DFT results

DFT (r2SCAN) run on hexagonal Th₂Sn [#194] finished: bulk elastic modulus = 76 GPa
DFT (PBE) run on monoclinic Cs₃LuBr₆ [#14] finished: magnetic moment = 0.00 μB per atom
r2SCAN+U run on rhombohedral CuFeF₆ [#148] finished: calculated minimum direct band gap = 1.86 eV
the Bethe-Salpeter equation (on r2SCAN's bands) run on monoclinic CsLuSiS₄ [#4] finished: lowest singlet exciton binding energy from the Bethe–Salpeter equation = 0.637 eV, energy of the first bright exciton relative to the lowest singlet exciton = 359 meV, energy spacing from the lowest singlet exciton (S1) to the first nondark one = 90 meV, total oscillator strength density of the lowest-lying bright exciton = 0.16 per nm³, lowest bright exciton oscillator strength for optimally polarised light = 0.5 per nm³, singlet–triplet exchange splitting of the lowest exciton = 40.8 meV
DFT (r2SCAN) run on monoclinic RbTiTaO₅ [#11] finished: ΔHf = -3.04 eV/atom
hybrid DFT (HSE06) run on triclinic CuMnF₅ [#2] finished: Heyd–Scuseria–Ernzerhof (HSE06) energy gap Eg = 2.55 eV
DFT (r2SCAN) run on tetragonal CsCuMoSe₄ [#82] finished: magnetic moment = 0.00 μB per atom
DFT (r2SCAN) run on hexagonal TlNbSe₂ [#187] finished: calculated band-gap energy = 0.00 eV
DFT (r2SCAN) run on hexagonal NaAuTe [#194] finished: calculated band-gap energy = 0.00 eV
an independent-particle absorption spectrum (r2SCAN, shifted to HSE06's gap) run on orthorhombic Na₂MgF₄ [#55], gap: HSE06, wavelength: 589, thickness: 500 finished: calculated absorption onset relative to the band gap = 0.09 eV, polarization-dependent absorption edge shift = 0.15 eV, α(589 nm) = 0.00 per μm, photovoltaic efficiency limit for an absorber thickness of 500 nm = 0.0 %, refractive index at 589 nm = 1.35, birefringence at 589 nm = 0.005
DFT (r2SCAN) run on anti-Ruddlesden–Popper Ca₄As₂O finished: ε∞ (r2SCAN) = 6.93
DFT (PBE) run on hexagonal BaMnSiO₄ [#173] finished: ΔHf = -2.50 eV/atom
DFT (r2SCAN) run on Ta2VWN6 [Pmm2] finished: G = 183 GPa, modulus of elasticity = 464 GPa
PBEsol+DMFT at 600 K, paramagnetic run on orthorhombic MnHF [#31], double counting: following, kelvin: 600 finished: DMFT gap in the paramagnetic phase = 2.6 eV, max. long-lived local moment mz (DMFT, PM phase) = 4.8 μ_B, largest single-axis instantaneous local moment from dynamical mean-field theory = 4.81 μ_B
DFT (r2SCAN) run on Mn2ZrSn [Fm-3m] finished: cell volume per atom = 17.7 Å3/atom
DFT (r2SCAN) run on monoclinic Na₂TcO₂ [#12] finished: cell volume per atom = 13.5 Å3/atom